## indium(III) phosphide [#216], Mn_In substitutional defect in the In core of a pure-edge Lomer dislocation, Burgers vector 1/2⟨110⟩, line along ⟨110⟩, glide plane (001), core structure: 5/7 ring, one defect per 16.7 Å of line
r²SCAN results
remark: the crystal between the cell's cores is strongly sheared
shortest interatomic distance to Mn at the core in charge state -1: 2.43 angstrom
Löwdin atomic charge of Mn at the dislocation core (defect charge state -1): 1.09 e
Hirshfeld magnetic moment of Mn at the dislocation core in charge state -1: 4.37 μ_B
lowest-energy site to core center distance (q = -1): 9.5 angstrom
percentage excess in Voronoi volume, in the pristine core, at its preferred site in charge state -1: 0.7 %